Simulation summary

YScSi2O7 (space group C2) (+3.6% biaxial strain in the (001) plane) was studied in GGA-PBEsol (remark: doubtful: two programs disagree under PBEsol), where its hole mass (harmonic mean over directions) equals 2.158 m_e.